ordered PbTe0.75Se0.25 [Pm-3m] ([110] axis strained uniaxially by +1%) was studied in LDA, where its energy relative to the unstrained structure equals 0.466 meV atom⁻¹ and its uniaxial stress (tension positive) equals 0.517 GPa.
ZrO2 [Pca21] (+3% biaxial strain in the (100) plane, other dimensions held) was studied in PBE, where its lowest ω_opt(Γ) (< 0 if imaginary) equals 107.5 cm^-1, its ⟨ε∞⟩ equals 5.489 and its polarization-averaged long-wavelength refractive index equals 2.343. Experimentally, unstrained ZrO2 (phase not stated) has an electronic permittivity of 4.8 (refractive index squared) and a refractive index of 2.1 (at 633 nm).